DFT-LDA gives the Si_{Ge}^{×} defect in SnGeSiN4 (space group P2_1/m) (28-atom cell) a mean outward shift of the defect site's first shell of neighbours of -0.083 Å and a largest shift of a host atom of 0.096 Å.

PBE+D3(BJ) predicts that a sheet of InGaSe2 (space group P-3m1) (3 layers) (remark: doubtful) has an ionization energy of 5.4 eV.

DFT-LDA predicts that the Nb_{i}^{×} defect in NbPt2Si3 (space group Pmc2_1) (24-atom cell, from the pure elements) (remark: doubtful) has a defect formation energy of 2.7 eV.

DFT (PBE) gives ordered Sn0.25Si0.25Ge0.5 (space group R3m) a volume of 26 Å³/atom.